DFT results

[HISS] trigonal Sr₂YS₃ (No. 164): density of states within about 0.2 eV of the Fermi level = 0.218 states/eV per atom